## the reaction CH3NC(CH3)NC* → CH2NC(CH3)NC* + H* on Ru(10-15)
rev-vdW-DF2 results
r(C···H) of the scissile bond in the transition structure: 1.48 angstrom
imaginary frequency of the transition state (magnitude, rigid slab): 904 cm⁻¹
net QTAIM charge on the adsorbate in the transition state: -0.95 e
change in forward activation energy on including zero-point energy: -0.18 eV